Cu2CdZn3Ga2S8 [P1], (010) surface by r2SCAN → surface formation energy 0.5 J/m2